Computed values

Calculations on a neutral V_Pt center in PtAg5 [P4/mmm, No. 123] (24-atom cell) with HSE12s yield a density of states within about 0.4 eV of the Fermi energy of 0.262 states/eV per atom.
Calculations on Pb3SnS2Se2 [Pmm2] with r2SCAN meta-GGA yield a unit-cell parameter a of 4.254 Å, a unit cell dimension b of 6.059 Å and a lattice parameter c of 8.622 Å.
With vdW-DF2, we obtain for Al substituting for Cd (site 1 of 5) in Cd5ZnSe6 [P1] (1 in 10) (remark: doubtful: it includes the strain energy of another functional's geometry) a substitutional energy of -0.25 eV.
With MACE-MPA-0 (machine-learned potential), we obtain for Sc6BiSb3Te2 [C2] a G_Hill of 38.80 GPa, a Young's modulus (Voigt–Reuss–Hill average) of 96.28 GPa, a max. Γ phonon freq. (computed cell) of 198.7 cm-1, an alloy formation enthalpy from the C2/c parent compounds Sc3Sb2Te and Sc3Bi2Te of 0.351 meV atom⁻¹, a Poisson's ratio from the Hill-averaged bulk and shear moduli of 0.241 and a polycrystalline P-wave velocity of 4.402 km s⁻¹.
Calculations on FePtCu2 [I-4m2, No. 119] with EAM (force field) yield a lowest zone-centre optic mode frequency (negative when imaginary) of 146.1 cm-1.
With PBEsol+DMFT, we obtain for a neutral V_Ag center in RuAgCuO4 [Imma, No. 74] (28-atom cell) a largest persistent d-electron local moment in the paramagnet of 2.088 μB and a maximum short-time (τ = 0) d-shell moment of 2.489 μB.
With r2SCAN meta-GGA, we obtain for Fe2Ni5(100) surface [C2/m, No. 12] (10.0 Å film) a magnetic moment per atom of 1.34 Bohr magnetons per atom.
Calculations on a Si_In center in InTe-II (1 in 16) with SOGGA yield a substitutional energy of 1.02 eV.
With LDA+SOC, we obtain for Cs2KMoBr6 [Fm-3m, No. 225] a maximum site-projected spin moment of 2.423 μB and a largest orbital moment magnitude on any atom of 0.025 μB.
With rSCAN, we obtain for MgY2Te4(010) surface [C2/m, No. 12] (10.6 Å film) (remark: doubtful: it includes the strain energy of another functional's geometry) a γ_surf of 0.52 J/m^2.
Calculations on a neutral V vacancy (next to 6 C) in Ti3V3C5N [P4/mmm] (48-atom cell) with r2SCAN meta-GGA (remark: doubtful) yield a mean radial shift ⟨Δr⟩ of the defect's first neighbours (negative if inward) of 0.080 Å and a maximum host-atom displacement Δr_max of 0.132 Å.
Calculations on Ag substituting for Sn (site 1 of 2) in BaSrSn2Se4 [P2/m] (1 in 8) with r2SCAN meta-GGA (remark: doubtful: the moment doesn't fit the electron count, so bands are partly filled on this k-mesh) yield a total spin magnetic moment of the cell of 0.830 μB and a maximum site-projected spin moment of 0.062 μB.
Calculations on an As_Se center (site 2 of 3) in Tl2GeSe3 [P-1, No. 2] (1 in 18) with DFT (PBEsol) yield a substitutional energy of 1.59 eV.
With r²SCAN+rVV10, we obtain for a neutral V_Pt center in PtNi3 [I4/mmm, No. 139] (32-atom cell, Ni-rich) (remark: doubtful: it includes the strain energy of another functional's geometry) a defect formation enthalpy ΔHf of 2.00 eV.
With DFT (PBEsol), we obtain for Mo5Ir4Rh(110) surface [P4/mmm, No. 123] (3.9 Å film) a density of states within about 0.2 eV of the Fermi energy of 0.920 states/eV per atom.
With HSE06 hybrid DFT, we obtain for a neutral V_Al center in Ti2MoAlC2 [P63mc, No. 186] (48-atom cell, from the pure elements) (remark: doubtful: it includes the strain energy of another functional's geometry) a defect formation enthalpy ΔHf of 3.39 eV.